## V2CrCo3Ga2 (space group Pn-3m)
r2SCAN results
distance between the nearest chromium and gallium atoms: 2.49 Å
distance between the nearest vanadium and cobalt atoms: 2.49 Å
distance between the nearest vanadium and chromium atoms: 2.49 Å